DFT results

Crystal & Symmetry & System & measured & Functional & Remark & Result \\
\hline
Ni2PAs & P-6m2 & (11-20) surface, 3.5 Å film & - & GGA-PBEsol & - & average nearest-neighbor distance ⟨d_NN⟩ 2.215 angstrom; slab thickness between the outermost nuclei 2.448 angstrom; minimum interatomic distance 2.185 angstrom \\
SiO2 (silicon dioxide) & No. 9 & - & SiO2 (phase not stated): band gap = 9.0 eV (indirect) & HSE06@PBE & - & computed electronic band gap 7.36 eV \\
MgH2WO5 & P-1 & - & - & r2SCAN meta-GGA & doubtful & effective mass of electrons 3.92 m0 \\
GeSi4 & Cm & - & - & GGA-PBE & - & lattice parameter a 12.96 angstrom; cell parameter along the b axis 3.910 angstrom; c-axis length 9.573 angstrom \\
Ca4ZnO5 & I4/m & (110) surface, 5.3 Å film & - & rigid-ion Morse (force field) & - & γ_surf 1.28 J/m² \\
Tl3AsSe3 (thallium arsenic selenide) & No. 160 & (11-20) slab, 4.9 Å film & - & HSE06@PBE & - & E_vac − E_CBM 2.57 eV \\
InAlPSb(11-20) surface & No. 160 & 10.7 Å film & - & PBEsol+D3(BJ) & - & E_vac − E_CBM 4.11 eV \\
WMoTe4 & No. 11 & neutral Te vacancy (V_Te) (site 2 of 4), 24-atom cell & - & rVV10 & - & mean outward NN displacement Δr around the defect 0.097 angstrom; largest displacement of a host atom 0.149 angstrom \\